{"formula": "ordered Mg0.5Zn1.5YSi2", "sg": "Fmmm", "xc": "DFT-r2SCAN", "remark": "doubtful: the cell and its end members may not have kept one structure", "energy of mixing from Mg2YSi2 and Zn2YSi2 in the P4/mmm structure [meV/atom]": 1.842}
{"formula": "ordered Mg1.5Zn0.5YSi2", "sg": "Fmmm", "xc": "PET-MAD-S 1.6 (machine-learned potential)", "remark": "doubtful: the cell and its end members may not have kept one structure", "energy of mixing from Mg2YSi2 and Zn2YSi2 in the P4/mmm structure [meV/atom]": 0.573}